DFT results

YbMg2Nb6O11 in P-3m1 by DFT (r2SCAN) (remark: the magnetic order is undecided) → net magnetic moment 0.00 μB per atom